With r²SCAN molecular dynamics, we obtain for a lattice Te atom given an initial recoil energy in Sb2Te3 (tetradymite-type host, struck atom bonded to 6 Sb, 140-atom supercell, 0 K, lattice from r2SCAN+rVV10, kick about 3° from [0001], 48° from a neighbour bond, straight-line path 2.4 Å from the Sb atom 2.1 Å ahead, one MD trajectory after a 10.9 eV recoil) a distance of the struck atom from its site (at 78.72 fs) of 2.42 Å, a distance of the struck atom from its site (at 115.95 fs) of 3.08 Å, a distance of the struck atom from its site (at 175.71 fs) of 3.78 Å, a distance of the struck atom from its site (at 265.71 fs) of 3.88 Å and a distance of the struck atom from its site (at 393.21 fs) of 3.32 Å. With r²SCAN molecular dynamics, we obtain for a lattice Ga atom given an initial recoil energy in GaN [No. 186] (wz structure, 4 N nearest neighbours, 192 atoms at 0 K, kick direction [-0.52 1 -0.48 0.13], angular offset 41° from a neighbour bond, impact parameter 0.5 Å relative to the Ga atom 3.2 Å along the path, one simulation with 46.9 eV kinetic energy given to the PKA) a distance of the struck atom from its site (at 652.46 fs) of 2.71 Å. Calculations on a lattice As atom given an initial recoil energy in AlAs [No. 216] (144-atom simulation box at 0 K, individual trajectory at recoil energy 46.9 eV, 4 bonded Al neighbours, impulse along [-0.08 -1 -0.75] at 33° to the direction towards one of them, As atom 4.0 Å forward along the recoil axis and 0.6 Å off it) with r²SCAN molecular dynamics yield a distance of the struck atom from its site (at 675.47 fs) of 4.28 Å, a distance of the struck atom from its site (at 1011.42 fs) of 3.62 Å and a distance of the struck atom from its site (at 1517.87 fs) of 3.98 Å. With r²SCAN molecular dynamics, we obtain for a lattice O atom given an initial recoil energy in Si2N2O (Si2N2O-type structure (a > b > c), 2 Si neighbours, 200 atoms, 0 K, knock-on launched ≈3° from one of its bond directions, towards that neighbour, 3° off the nearest bonded-neighbour direction, 84° to the c axis, 0.1 Å impact parameter with the Si atom 1.6 Å ahead, single 51.4 eV recoil) (remark: the pseudopotentials are a few % off in the closest collision) a distance of the struck atom from its site (at 27.65 fs) of 1.10 Å, a distance of the struck atom from its site (at 42.01 fs) of 1.89 Å, a distance of the struck atom from its site (at 63.47 fs) of 2.83 Å, a distance of the struck atom from its site (at 92.6 fs) of 3.46 Å, a distance of the struck atom from its site (at 140.19 fs) of 4.22 Å and a distance of the struck atom from its site (at 210.32 fs) of 4.13 Å.